DFT results

4H-SiC, vanadium substituting for Si paired with S substituting for C, 4H polytype, charge 0, spin 3/2, on the quasi-cubic site of C and the quasi-cubic site of Si, about Cs symmetry, nucleus: Si with 4 C at 1.81 to 1.91 Å, 3.2 Å from the atom with the most spin, mean of 2 alike by PBEsol on HSE06 geometries (remark: the isotropic part lacks core polarization) => isotropic part of the ²⁹Si hyperfine tensor -19.6 MHz, silicon-29 dipolar hyperfine coupling constant (A∥ − A_iso)/2 -0.38 MHz
diamond cubic Si, Li at an interstitial site paired with substitutional Au, charge +1, spin 3/2, about C3v symmetry, nucleus: Si with 3 Si at 2.35 to 2.38 Å, 1 Au at 2.47 Å and 1 Li at 2.77 Å, 2.47 Å from the atom with the most spin, mean of 3 alike by DFT-HSE06 (remark: the ground state is unsure; the isotropic part lacks core polarization) => isotropic part of the ²⁹Si hyperfine tensor -29.8 MHz, silicon-29 dipolar hyperfine coupling constant (A∥ − A_iso)/2 -10.5 MHz